Computed values

Calculations on a surface O atom (bonded to H and 2 La; accepting an H bond from O; 0.1 Å below the adsorbate-free surface's top heavy atom) beside reacted SiH2I2 (split into H2ISi (on O) and I (on La)) on hydroxyl-terminated hexagonal La2O3(0001) with a surface OH density of 10.0 nm⁻² (surface coverage 0.83 nm⁻²) with HSE06 ΔSCF on r2SCAN+rVV10 geometries (remark: its lab check passed, but had no case like this; one of several forms of this termination; the surface is metastable, as it has a lower form; the substrate's O line converged slowly; other products may be lower; a little less sure, as it converged slowly) yield a ΔBE(O 1s) vs. the substrate peak of 2.38 eV.
With PBEsol ΔSCF on r2SCAN+rVV10 geometries, we obtain for an O atom (bonded to C, and to Hf of the surface) of intact adsorbed EtCOOH on clean monoclinic HfO2(-111) surface (surface coverage 0.76 nm⁻²) (remark: not checked against measurements; at best metastable, as a reacted form is lower; a bond of the surface opens) a core-level O 1s binding-energy shift relative to O bonded to C in gaseous EtCOOH of -1.60 eV.